the CaMgNi2In4 (010) surface [Amm2] (6.3 Å film) was studied in N12, where its density of states within about 0.2 eV of the Fermi energy equals 0.627 states/eV per atom.

Within vdW-DF3-opt1, BaMgAu [P4/nmm] is found to have a density of states within about 0.2 eV of the Fermi energy of 0.712 states/eV per atom.

Within r²SCAN+SOC, the La2In (010) surface [Pnma] (5.5 Å film) is found to have a density of states within about 0.2 eV of the Fermi energy of 1.400 states/eV per atom.

the CaNiSi2 (11-20) surface [P63/mmc] (9.6 Å film) was studied in DFT (PBEsol), where its density of states within about 0.2 eV of the Fermi energy equals 0.416 states/eV per atom.

ScZr8 [P6/mmm] was studied in hybrid DFT (HSE06), where its density of states within about 0.2 eV of the Fermi energy equals 0.436 states/eV per atom.

Within DFT (PBEsol), the NbRh (100) surface [Pmma] (13.6 Å film) is found to have a density of states within about 0.2 eV of the Fermi energy of 0.725 states/eV per atom.

Within DFT (PBEsol), the (100) surface of CeRh2B2C [I4/mmm] (7.6 Å film) (remark: doubtful: the average over energy may be far from the value at the Fermi level itself, and can even change the other way) is found to have a density of states within about 0.2 eV of the Fermi energy of 1.677 states/eV per atom.

Within PBEsol+SOC, the (100) surface of Ce2Pd2In [P4/mbm] (3.8 Å film) is found to have a density of states within about 0.2 eV of the Fermi energy of 3.618 states/eV per atom, a largest local spin magnetic moment μ_spin of 0.980 Bohr magnetons and a maximum magnitude of the site-projected orbital moment of 0.740 Bohr magnetons.

the Ti5Ge (100) surface [Cmmm] (3.9 Å film) was studied in DFT-LDA, where its density of states within about 0.2 eV of the Fermi energy equals 1.495 states/eV per atom.

Within HISS, a (100) film of BaRh2GeP (about 8 Å thick, with Ir for the outermost Rh) is found to have a density of states within about 0.2 eV of the Fermi energy of 0.426 states/eV per atom.

the Fe8Si (110) surface [I4/mmm] (10.3 Å film) was studied in DFT (r2SCAN), where its density of states within about 0.2 eV of the Fermi energy equals 0.703 states/eV per atom, its spin polarization near E_F equals -51.96 % and its largest local spin magnetic moment μ_spin equals 2.878 Bohr magnetons.

A slab cut parallel to the (001) plane of IrPt (about 8 Å thick, with Ni for the outermost Ir) was studied in DFT-LDA, where its density of states within about 0.2 eV of the Fermi energy equals 1.612 states/eV per atom.

Within DFT (PBEsol), the Cu8Sn (100) surface [I4/mmm] (7.8 Å film) (remark: doubtful) is found to have a density of states within about 0.2 eV of the Fermi energy of 0.339 states/eV per atom.

Within DFT (PBEsol), a slab cut parallel to the (11-20) plane of Fe6Co (about 10 Å thick ({321} on the underlying cubic axes), with Mn for the outermost Fe) is found to have a density of states within about 0.2 eV of the Fermi energy of 1.111 states/eV per atom, a spin polarization near E_F of 8.51 % and a largest local spin magnetic moment μ_spin of 3.046 Bohr magnetons.

Ta2AlC [R3m] was studied in DFT (r2SCAN), where its density of states within about 0.2 eV of the Fermi energy equals 0.305 states/eV per atom and its average electron speed at the Fermi level equals 6.085 10⁵ m/s.

A sheet of Nb2Se3 [P3m1] (1 layer) was studied in HISS, where its density of states within about 0.2 eV of the Fermi energy equals 0.332 states/eV per atom.